Formula; Case; Functional; Remark; Result
insertion reaction Si(CH₃)₄ + GeH₂ → CH₃GeH₂Si(CH₃)₂CH₃ in the gas phase; -; CCSD(T)//ωB97X-D3(BJ); "the same calculation in ωB97M-V missed its lab check on activation energies; its basis overbinds saddles with such heavy atoms, so the barrier is probably too low"; 298 K activation enthalpy for the singlet channel measured from the separated-reactant asymptote 62.0 kJ/mol
gas-phase reaction AlH₂(C₂H₅) + H₂ → AlH₃ + C₂H₆; -; PW6B95-D3(BJ)//ωB97X-D3(BJ); the same calculation in ωB97M-V missed its lab check on activation energies; 298 K activation enthalpy for the singlet channel measured from the separated-reactant asymptote 96.7 kJ/mol
gas-phase reaction WCl₅I + HI → WCl₄I₂ + HCl; -; CCSD(T)//ωB97X-D3(BJ); "the same calculation in ωB97M-V missed its lab check on activation energies; its basis overbinds saddles with such heavy atoms, so the barrier is probably too low"; 298 K activation enthalpy for the singlet channel measured from the separated-reactant asymptote 103.7 kJ/mol
gas-phase reaction MoCp2 + SiH(OSiH3)3 → MoH(Si(OSiH3)3)Cp2; "second reactant: a molecular model of a hydride; surface modeled: silica"; PBE0-D3(BJ)//ωB97X-D3(BJ); "not checked against measurements; spin-contaminated"; 298 K activation enthalpy for the singlet channel measured from the separated-reactant asymptote 9.0 kJ/mol
bimolecular gas-phase exchange ZrH₂Cl₂ + SiH₄ → ZrH₃Cl + SiH₃Cl; -; CCSD(T)//ωB97X-D3(BJ); "not checked against measurements; the saddle lies below the separated products; its basis overbinds saddles with such heavy atoms, so the barrier is probably too low"; 298 K activation enthalpy for the singlet channel measured from the separated-reactant asymptote 100.6 kJ/mol
bimolecular gas-phase exchange VCl₄ + SiH(CH₃)₃ → VHCl₃ + SiCl(CH₃)₃; -; PW6B95-D3(BJ)//ωB97X-D3(BJ); not checked against measurements; enthalpy barrier at 298 K with respect to the free reactants on the doublet potential energy surface 68.5 kJ/mol
bimolecular gas-phase exchange SiHCl(CH₂CH₃)₂ + Zn(C₂H₅)₂ → SiH(CH₂CH₃)₃ + Zn(C₂H₅)Cl; -; PW6B95-D3(BJ)//ωB97X-D3(BJ); not checked against measurements; 298 K activation enthalpy for the singlet channel measured from the separated-reactant asymptote 90.0 kJ/mol
bimolecular gas-phase exchange TaH₃F₂ + SiH₄ → TaH₄F + SiH₃F; -; r²SCAN-D4//ωB97X-D3(BJ); "not checked against measurements; the saddle lies below the separated products"; 298 K activation enthalpy for the singlet channel measured from the separated-reactant asymptote 92.0 kJ/mol
the gas-phase protolysis RuOF4 + HN(CH3)2 → RuO(N(CH3)2)F3 + HF; -; PW6B95-D3(BJ)//ωB97X-D3(BJ); the same calculation in ωB97M-V missed its lab check on activation energies; 298 K activation enthalpy for the singlet channel measured from the separated-reactant asymptote -58.9 kJ/mol
gas-phase reaction WBr₅ + CH₃CH₂OH → W(CH₃CH₂O)Br₄ + HBr; -; ωB97M-V//ωB97X-D3(BJ); "this method missed its lab check on activation energies; strong spin-orbit coupling is left out"; enthalpy barrier at 298 K with respect to the free reactants on the doublet potential energy surface -12.0 kJ/mol
bimolecular gas-phase exchange VCl₄ + SiH₂I₂ → VCl₃I + SiH₂ClI; -; PBE0-D3(BJ)//ωB97X-D3(BJ); not checked against measurements; enthalpy barrier at 298 K with respect to the free reactants on the doublet potential energy surface 80.2 kJ/mol
reaction RuOF₄(g) + SiHCl₃(g) → RuO(SiCl₃)F₃(g) + HF(g); -; CCSD(T)//ωB97X-D3(BJ); "not checked against measurements; its basis overbinds saddles with such heavy atoms, so the barrier is probably too low"; 298 K activation enthalpy for the singlet channel measured from the separated-reactant asymptote 129.0 kJ/mol
vapor-phase protolysis MoOF₄ + (CH₃)₂NNH₂ -> MoO(CH₃N(CH₃)NH)F₃ + HF; -; PBE0-D3(BJ)//ωB97X-D3(BJ); the same calculation in ωB97M-V missed its lab check on activation energies; 298 K activation enthalpy for the singlet channel measured from the separated-reactant asymptote -31.2 kJ/mol
gas-phase protolysis Ta((CH3)3CN)(N(CH3)2)3 + CH3CH(CH3)OH → Ta(CH3CH(CH3)O)((CH3)3CN)(N(CH3)2)2 + HN(CH3)2; -; r²SCAN-D4//ωB97X-D3(BJ); the same calculation in ωB97M-V missed its lab check on activation energies; 298 K activation enthalpy for the singlet channel measured from the separated-reactant asymptote -37.6 kJ/mol
gas-phase reaction WF₆ + HBr → WBrF₅ + HF; -; ωB97M-V//ωB97X-D3(BJ); "this method missed its lab check on activation energies; part of the path wasn't followed, so the barrier may be higher"; 298 K activation enthalpy for the singlet channel measured from the separated-reactant asymptote 111.8 kJ/mol
gas-phase silylation Ni(acac)2 + SiH₂Cl₂ = Ni(SiHCl₂)(acac) + Hacac; Hacac: acetylacetone (enol), acac: acetylacetonate; PW6B95-D3(BJ)//ωB97X-D3(BJ); "not checked against measurements; a ground state's spin is unsure"; 298 K activation enthalpy for the singlet channel measured from the separated-reactant asymptote 132.9 kJ/mol
gas-phase protolysis Ti(CH3)2Cp2 + CH3OH → Ti(CH3O)(CH3)2Cp + CpH; -; r²SCAN-D4//ωB97X-D3(BJ); "the same calculation in ωB97M-V missed its lab check on activation energies; part of the path wasn't followed, so the barrier may be higher"; 298 K activation enthalpy for the singlet channel measured from the separated-reactant asymptote 57.7 kJ/mol
Co(acac)2 + O → Co(CH₃C(O)CHC(CH₂)O)(acac) + OH in the gas phase; acac: acetylacetonate; PW6B95-D3(BJ)//ωB97X-D3(BJ); the same calculation in ωB97M-V missed its lab check on activation energies; activation enthalpy at 298 K (from separated reactants, sextet path) 7.7 kJ/mol
vapor-phase conversion of Nb(CH₃O)₅ and OH into Nb(CH₃O)₄(HCHO) and H₂O by an abstraction mechanism; -; ωB97M-V//ωB97X-D3(BJ); this method missed its lab check on activation energies; enthalpy barrier at 298 K with respect to the free reactants on the doublet potential energy surface -72.7 kJ/mol
vapor-phase conversion of Sn(CH₃)₄ and CF₃ into Sn(CH₂)(CH₃)₃ and CHF₃ by an abstraction mechanism; -; ωB97M-V//ωB97X-D3(BJ); this method missed its lab check on activation energies; enthalpy barrier at 298 K with respect to the free reactants on the doublet potential energy surface 32.6 kJ/mol
gas-phase addition Mo((CH₃)₃CN)2(N(CH₃)₂)2 + N₂H₄ -> Mo((CH₃)₃CNH)((CH₃)₃CN)(N(CH₃)₂)2(NH₂NH); -; PW6B95-D3(BJ)//ωB97X-D3(BJ); not checked against measurements; 298 K activation enthalpy for the singlet channel measured from the separated-reactant asymptote 98.5 kJ/mol
the gas-phase protolysis Sn(CH3)4 + N2H4 → Sn(NH2NH)(CH3)3 + CH4; -; PW6B95-D3(BJ)//ωB97X-D3(BJ); the same calculation in ωB97M-V missed its lab check on activation energies; 298 K activation enthalpy for the singlet channel measured from the separated-reactant asymptote 166.4 kJ/mol
gas-phase oxidative addition NbHCp2 + H2O → NbH2Cp2(OH); -; r²SCAN-D4//ωB97X-D3(BJ); the same calculation in ωB97M-V missed its lab check on activation energies; 298 K activation enthalpy for the singlet channel measured from the separated-reactant asymptote 7.5 kJ/mol
homogeneous gas-phase ligand metathesis IrCl₃ + SiH₃N(CH₃)₂ → Ir(N(CH₃)₂)Cl₂ + SiH₃Cl; -; PBE0-D3(BJ)//ωB97X-D3(BJ); "not checked against measurements; strong spin-orbit coupling is left out"; activation enthalpy at 298 K relative to the separated reactants on the triplet surface -76.6 kJ/mol
gas-phase reaction GeHF₃ + HF → GeF₄ + H₂; -; r²SCAN-D4//ωB97X-D3(BJ); the same calculation in ωB97M-V missed its lab check on activation energies; 298 K activation enthalpy for the singlet channel measured from the separated-reactant asymptote 128.7 kJ/mol
the gas-phase protolysis SiH(N(CH3)2)3 + CH3SH → Si(N(CH3)2)3(SCH3) + H2; -; r²SCAN-D4//ωB97X-D3(BJ); the same calculation in ωB97M-V missed its lab check on activation energies; 298 K activation enthalpy for the singlet channel measured from the separated-reactant asymptote 149.4 kJ/mol
reaction GeH₄(g) + SiH₂Cl₂(g) → GeH₃SiHCl₂(g) + H₂(g); -; PW6B95-D3(BJ)//ωB97X-D3(BJ); not checked against measurements; 298 K activation enthalpy for the singlet channel measured from the separated-reactant asymptote 250.7 kJ/mol
bimolecular gas-phase exchange GeH₄ + BCl₃ → GeH₃Cl + BHCl₂; -; PW6B95-D3(BJ)//ωB97X-D3(BJ); not checked against measurements; 298 K activation enthalpy for the singlet channel measured from the separated-reactant asymptote 99.5 kJ/mol
Ni(acac)2(g) + NH₂(g) → Ni(CH₃C(O)CHC(CH₂)O)(acac)(g) + NH₃(g); acac: acetylacetonate; PW6B95-D3(BJ)//ωB97X-D3(BJ); "the same calculation in ωB97M-V missed its lab check on activation energies; a ground state's spin is unsure"; Δ‡H at 298 K (quartet path, vs. separated reactants) 18.1 kJ/mol
the gas-phase oxidative addition Pt(CH2CHCH2)2 + CH3CH2I → Pt(CH2CHCH2)2(C2H5)I; -; PW6B95-D3(BJ)//ωB97X-D3(BJ); "the same calculation in ωB97M-V missed its lab check on activation energies; backside and radical paths weren't searched"; 298 K activation enthalpy for the singlet channel measured from the separated-reactant asymptote 124.3 kJ/mol
gas-phase reaction GeH₄ + HN(CH₃)₂ → GeH₃N(CH₃)₂ + H₂; -; PBE0-D3(BJ)//ωB97X-D3(BJ); the same calculation in ωB97M-V missed its lab check on activation energies; 298 K activation enthalpy for the singlet channel measured from the separated-reactant asymptote 165.3 kJ/mol
gas-phase reaction MoCp2 + B(OH)(OSiH3)2 → MoH(OB(OSiH3)2)Cp2; "second reactant: a molecular model of boron's hydroxyl; surface modeled: silica"; PBE0-D3(BJ)//ωB97X-D3(BJ); not checked against measurements; 298 K activation enthalpy for the singlet channel measured from the separated-reactant asymptote 37.2 kJ/mol